DFT results

Within r2SCAN, BiMg<sub>3</sub>Sc<sub>4</sub> (C2/m) is found to have a Sc 3d orbital occupancy per atom of 2.1, an E<sub>F</sub>-referenced center of mass of the occupied Sc 3d partial DOS of -1.06 eV, a Bi 6s orbital occupancy per atom of 1.7, an E<sub>F</sub>-referenced center of mass of the occupied Bi 6s partial DOS of -11.64 eV, a Bi 6p orbital occupancy per atom of 4.1 and an E<sub>F</sub>-referenced center of mass of the occupied Bi 6p partial DOS of -3.38 eV. MgSc2HfS6 (R3) was studied in r2SCAN, where its Sc 3d orbital occupancy per atom equals 1.6, its Hf 5d orbital occupancy per atom equals 2.5, its S 3p orbital occupancy per atom equals 4.9 and its sulfur 3p band centre (filled states only, valence band top at zero) equals -2.16 eV. Within r2SCAN, AgSbZn (C2/m) is found to have a Sb 5p orbital occupancy per atom of 4.2 and an E<sub>F</sub>-referenced center of mass of the occupied Sb 5p partial DOS of -3.02 eV. La3Ag2Au9 (Immm) was studied in r2SCAN, where its Au 5d orbital occupancy per atom equals 9.7 and its E<sub>F</sub>-referenced center of mass of the occupied Au 5d partial DOS equals -4.62 eV. ScMgCu2Ga2 (P-3m1) was studied in r2SCAN, where its Ga 4p orbital occupancy per atom equals 2.9 and its E<sub>F</sub>-referenced center of mass of the occupied Ga 4p partial DOS equals -2.65 eV. Within r2SCAN, Co2PtSn4 (R-3m) is found to have a Co 3d orbital occupancy per atom of 8.1, an E<sub>F</sub>-referenced center of mass of the occupied Co 3d partial DOS of -1.37 eV, a Pt 5d orbital occupancy per atom of 9.0, an E<sub>F</sub>-referenced center of mass of the occupied Pt 5d partial DOS of -3.66 eV, a Sn 5s orbital occupancy per atom of 1.4 and an E<sub>F</sub>-referenced center of mass of the occupied Sn 5s partial DOS of -7.55 eV. Within r2SCAN+rVV10, Al2SnOBr6 (P21/c) is found to have an Al 3p orbital occupancy per atom of 0.9, an aluminum 3p band centre (filled states only, valence band top at zero) of -3.11 eV, a Sn 5s orbital occupancy per atom of 1.9, a tin 5s band centre (filled states only, valence band top at zero) of -4.41 eV, a Sn 5p orbital occupancy per atom of 1.2 and a tin 5p band centre (filled states only, valence band top at zero) of -2.25 eV. Within r2SCAN+rVV10, Ba2SbSe3 (Immm) is found to have a Ba 5p orbital occupancy per atom of 6.0, an E<sub>F</sub>-referenced center of mass of the occupied Ba 5p partial DOS of -13.27 eV, a Sb 5s orbital occupancy per atom of 1.9, an E<sub>F</sub>-referenced center of mass of the occupied Sb 5s partial DOS of -8.50 eV, a Sb 5p orbital occupancy per atom of 2.9 and a Se 4p orbital occupancy per atom of 5.1.